hybrid DFT (HSE06) run on near-interfacial interstitial C in a stack of nitrided SiO₂ on the polar faces of 4H-SiC, 2.2 Å into the amorphous SiO2 from interface 2, the C face, (000-1), of 4H-SiC against nitrided SiO2, bonded to 1 O + 1 Si at charge +2, bonded to 1 O + 2 Si at charge -2, Fermi level at the VBM of 4H-SiC, against graphite (remark: one site in one model; includes a wider rearrangement of the stack; its rebonding leaves an atom further out short of a bond; the defect moves or rebonds away from this site; not converged with the cell's size; not checked against measurements) finished: E_form(q = -1) = 7.55 eV, E_form(q = -2) = 10.72 eV
r2SCAN molecular dynamics run on Sb₂Te₃, recoil event initiated on the tellurium sublattice, tetradymite structure, PKA bonded to 6 Sb, 140-atom supercell at 0 K, r2SCAN+rVV10 lattice constants, recoil direction [0.07 -1 0.93 0.13], 47° off the nearest bond direction, impact parameter 1.9 Å to the Te atom 4.0 Å ahead, single trajectory at a PKA energy of 13.1 eV finished: kinetic energy of the primary knock-on atom at 80.19 fs = 3.22 eV, kinetic energy of the primary knock-on atom at 120 fs = 0.09 eV, kinetic energy of the primary knock-on atom at 176.9 fs = 0.37 eV, kinetic energy of the primary knock-on atom at 266.9 fs = 0.51 eV, kinetic energy of the primary knock-on atom at 394.4 fs = 0.13 eV, kinetic energy of the primary knock-on atom at 589.4 fs = 0.22 eV
DFT (PBEsol) run on Rh (Fm-3m), adsorbed atomic N on the (111) surface, unreconstructed, with the B step (close-packed, with a triangular microfacet), on the vicinal (332) surface with terraces 12.3 Å wide, one N per 8.0 Å of step, with N in the terrace's middle, in an hcp hollow, bonded to 3 Rh of the terrace finished: height relative to the unrelaxed terrace = 1.02 angstrom, minimum N-Rh distance = 1.89 angstrom
DFT (r2SCAN) run on wurtzite AlN (P63mc), Si on Al's site next to a vacancy of N, net spin 0 μB at charge 0 and 1 μB at charge -1 (remark: such energies were too low in their lab check) finished: vertical photoionization energy for electron emission from charge state -1 = 1.60 eV, vertical transition energy for radiative hole capture, initial charge state -1 = 3.30 eV, E_abs for hole photoemission to the valence band from q = 0 (vertical) = 4.88 eV
DFT (r2SCAN) run on Ta (Im3̄m), substitutional Fe on the Ta site at the maximum of the generalized stacking fault energy (GSFE) curve for 1/2[11̄1] slip on the (110) plane finished: μ(Fe) at the nearest site to the fault plane = 2.12 Bohr magnetons, local magnetic moment on Fe in the bulk-like region away from the fault = 1.71 Bohr magnetons
HSE06 on r2SCAN geometries run on InP (F-43m), As on In's site at the P core of the 90° Shockley partial, Burgers vector 1/6⟨112⟩, line along ⟨110⟩, glide plane (111), core structure: glide set, with the double-period reconstruction, one defect per 16.7 Å of line (remark: not checked against measurements) finished: lowest-formation-energy charge state in the dislocation core, EF at midgap = 0.00 e, lowest-formation-energy charge state in the bulk crystal, EF at midgap = 1 e, (0/-2) transition level above the bulk valence band maximum for the defect at the dislocation core = 1.07 eV, ε(+2/+1) − E_VBM in the bulk = 0.63 eV, ε(+1/0) − E_VBM in the bulk = 0.91 eV
DFT (PBEsol) run on Cr solute at the Σ9(114)[11̄0] STGB in bcc Mo, areal solute density 1/0.84 nm⁻² (remark: the same calculation in r2SCAN missed its lab check) finished: lowest segregation energy, referenced to a substitutional site in bulk Mo (negative values favour segregation) = -0.74 eV
DFT (r2SCAN) run on added Au atom in a-W₅₀Si₂₀N₃₀, relaxed from the largest voids, site-averaged (remark: a learned potential made the glass) finished: QTAIM charge of Au at the saddle point of the hop with the smallest migration barrier = -0.98 e, volume of the Bader basin of Au at the easiest hop's saddle = 20.9 Å3, magnetic moment of Au at the easiest hop's saddle = 0 Bohr magnetons, nearest-neighbor distance of Au at the saddle point of the lowest-barrier hop = 2.43 angstrom
rev-vdW-DF2 run on SiH₃N(CH₃)₂* on CsCl-structured RuSi(110), Ru/Si-terminated, precovered with 12.3 F nm⁻², 0.97 nm² of surface per periodic cell (remark: the surface itself rearranges; the layer rearranges into a lower form than its reference; an adsorbed state may be short-lived; it may split as it lands; the layer has a lower arrangement that the search missed; may include a further rebuilding of the surface) finished: Bader charge on the adsorbate (net) = 0.45 e, adsorption-induced work function shift Δφ = -1.11 eV, ω_max of the adsorbate (harmonic) = 3088 cm^-1
hybrid DFT (HSE06) run on zinc-blende BN, substitutional carbon impurity at the nitrogen site next to a substitutional oxygen impurity at the nitrogen site (C_N–O_N), charge +1, spin 1/2, about C1 symmetry, nucleus: N with 4 B at 1.56 to 1.59 Å, 2.5 Å from the atom with the most spin finished: p-orbital spin population in the atom's PAW sphere = 0.050 electrons
HSE06 ΔSCF run on a-SiO₂/a-InGaZnO₄ stack (model 2), O atom (bonded to 1 N at 1.50 Å and 2 Si at 1.71 to 1.77 Å; bonded to the added N; 1.4 Å into the amorphous SiO2 from the interface) at an O vacancy with added N (charge +1; 1.6 Å into the amorphous SiO2 from the interface) in a stack (remark: atoms' shifts narrowly missed their lab check; one small model of the interface) finished: ΔBE (O 1s, same atom, with defect minus without) = 2.81 eV
PBEsol on rescaled r2SCAN geometries run on PdSi (Pnma), isolated 1.23 nm thick (001) slab, 16 atomic planes, Si termination top and bottom, bulk-truncated d12(Si–Pd) = 0.73 Å, 300 K, I ∥ [010] (remark: not checked against measurements) finished: ballistic conductance per width G/W at -0.2 eV relative to the Fermi level = 8.08 G₀/nm, ballistic conductance per width G/W at -0.1 eV relative to the Fermi level = 8.29 G₀/nm, ballistic conductance per width G/W at +0.1 eV relative to the Fermi level = 9.07 G₀/nm, ballistic conductance per width G/W at +0.2 eV relative to the Fermi level = 7.89 G₀/nm
RPBE//r2SCAN+rVV10 run on a-SiO₂ with 1.4 free OH/nm², ligand transfer O* + SOBr2 → O-SOBr* + Br*, which hands Br to a top Si atom (originally bonded to 4 O), simulation cell with a 1.45 nm² cross-section parallel to the surface (remark: not checked against measurements; a lower path may exist; one patch of a glass that a learned potential made; the barrier may be largely the molecule's release from another site; the site is in a strained three-membered ring; the surface is metastable, as it has a lower form) finished: intrinsic activation energy (relative to the adsorbed reactant) = 1.79 eV, transition state energy with respect to the separated reactants = 2.05 eV, reverse activation energy = 1.77 eV, overall activation energy, taken as the largest climb from any state to a later one = 2.05 eV
r2SCAN + T-matrix and Boltzmann transport run on cubic diamond (C), fluorine at an interstitial site (Fᵢ), N_defect = 1e20 cm^-3, charge state -1, free-carrier scattering omitted (remark: this method missed its lab check on dopants that give free carriers; may not be converged in the phonon mesh; rough, as an atom is too loosely held to be harmonic) finished: lattice thermal conductivity (LTC) at T = 200 K = 1500 W/(m·K), lattice thermal conductivity (LTC) at T = 400 K = 666 W/(m·K), lattice thermal conductivity (LTC) at T = 600 K = 501 W/(m·K)
rev-vdW-DF2 run on Al(C₂H₅)₃Cl on the Al-terminated (110) surface of D0₂₃ ZrAl₃ finished: Bader charge on the adsorbate (net) = -0.91 e, work-function difference between the surface with and without the adsorbate, one adsorbate per 1.47 nm² = 0.20 eV, ω_max of the adsorbate (harmonic) = 3003 cm^-1
TASK run on As-for-Si substitution at a Si dangling bond with three N back-bonds near the interface of Si₃N₄ on polar Al₀.₂₅Ga₀.₇₅N surfaces, Si₃N₄/Al₀.₂₅Ga₀.₇₅N interface #2 (N-polar, (0001̄)), 1.0 Å on the amorphous Si₃N₄ side (remark: one site in one model; shallow levels aren't counted; includes a wider rearrangement of the stack) finished: equilibrium trap charge state with the Fermi level at Ev of Al₀.₂₅Ga₀.₇₅N = 1 e, equilibrium charge state with EF at the conduction band edge of Al₀.₂₅Ga₀.₇₅N = -2 e